Computed values

formula; symmetry; system; functional; remark; result
L10 iron platinum; P4/mmm, no. 123; (001) biaxial strain, ε = +1%; MEAM (force field); -; lowest Γ-point phonon frequency excluding acoustic modes (imaginary reported as negative) 177.7 1/cm
NbO6Pb2Ti; P4/mmm, no. 123; -; PBE; doubtful: it includes the strain energy of another functional's geometry; formation energy -2.23 eV atom⁻¹